When an O atom (in C5H7O2; bonded to C, and to Al of the surface; one of 2 alike) of the adsorbed product of the step Cu(acac)2 → Cu(acac)* + acac* on clean Al(111) surface (at a coverage of 0.91/nm²) is calculated with r²SCAN on r²SCAN+rVV10 geometries (remark: the product may have lower forms), the ground-state Bader charge of O is -1.39 e, the Bader charge on O in the core-hole state, including the charge of the hole is -0.85 e and the increase in the adsorbate's Bader electron population with the core hole (an overestimate of the charge transfer) is 0.76.
When the reaction MoO2F2* → MoOF2* + O* on Mo(110) precovered with 10.7 O per nm² (1.12 nm² cell) is calculated with harmonic transition-state theory on RPBE//rev-vdW-DF2 (remark: the layer rearranges into a higher form than its reference, and a lower one may exist; the layer has a lower arrangement that the search missed; the barrier may be far too high, as the path may not begin at the reactant's lowest pose), the log10 k_fwd (s⁻¹) at 200 °C is 0.4, the log10 k_fwd (s⁻¹) at 300 °C is 2.5 and the log10 k_fwd (s⁻¹) at 400 °C is 4.1.
We ran a collision-limit estimate on r²SCAN-D4//PBE0-D3(BJ) on the gas-phase reaction Ga(SiH3)Cl2 → Ga(SiH3)Cl + Cl (remark: not checked against measurements) and found that its log10(k∞,max/s⁻¹) at 200 °C is -28.2, its log10(k∞,max/s⁻¹) at 300 °C is -20.3 and its log10(k∞,max/s⁻¹) at 400 °C is -14.7.
When an O atom (bonded to 4 In; 2.70 Å from the defect) at an O vacancy holding two H (charge +2; as one H on metal and a hydroxyl; the missing O was bonded to 1 In, 2 Ga and 1 Zn; nearest metals Ga at 1.7 Å, Zn at 2.0 Å, In at 2.2 Å, Ga at 2.9 Å and In at 3.8 Å) in amorphous oxide with a metal composition of In:Ga:Zn = 2:1:1 is calculated with r2SCAN meta-GGA (remark: not checked against measurements; a learned potential made the glass; without the cell's charged background, about 0.2 eV higher per unit of positive charge; with the core hole its sign may differ), the initial-state O 1s core-level shift (CLS) from the mean O binding energy in the defect-free film is -0.32 eV and the O 1s binding energy shift in the initial-state approximation, relative to the same atom without the defect is -0.17 eV.
When the reaction Ni(dmap)2* → Ni(dmap)* + dmap* on Ni/Si-terminated NiSi(111) precovered with 2.6 N(CH3)2 per nm² (1.54 nm² cell, dmap: 1-dimethylamino-2-propoxide) is calculated with RPBE//rev-vdW-DF2 (remark: the layer rearranges into a higher form than its reference, and a lower one may exist; the clean surface was searched harder than the layer), the coverage-induced shift of the transition-state energy from its clean-surface value, both relative to the gas phase is 3.14 eV.
When substitutional Re in bcc iron is calculated with DFT (PBEsol) (remark: the same calculation in RPBE missed its lab check), the relaxation volume ΔV_rel is 5.2 Å^3, the formation energy sensitivity to equibiaxial tensile strain in the (110) plane, ∂E_form/∂ε is -91 meV/% and the slope of defect formation energy vs. axial tensile strain, uniaxial stress in the [100] direction is -22 meV/%.
When Li in an interstitial position in ordered Hf₀.₅Zr₀.₅O₂ [#4] (chemically ordered alloy) is calculated with HSE06 hybrid DFT (remark: the carriers may be the host's own; a lower state may be missing; a further charge may be stable; this method missed its lab check), the most positive thermodynamically stable charge state is 1 e and the minimum stable charge q_min is 0.00 e.
We ran ωB97M-V//ωB97X-D3(BJ) on the protonolysis reaction Al(C₂H₅)₃(g) + PH₃(g) → Al(C₂H₅)₂(PH₂)(g) + C₂H₆(g) and found that its Eckart tunneling correction factor for the highest transition state at 100 °C is 3.3, its Eckart tunneling correction factor for the highest transition state at 200 °C is 2, its Eckart tunneling correction factor for the highest transition state at 300 °C is 1.6 and its Eckart tunneling correction factor for the highest transition state at 400 °C is 1.4.